## K2CuIrH6 (space group P-3m1)
MACE-MPA-0 (machine-learned potential) results
ΔH_f: -0.33 eV per atom

## Cd4ZnS3Se2 (space group Cm)
r²SCAN results
ΔH_f: -0.81 eV per atom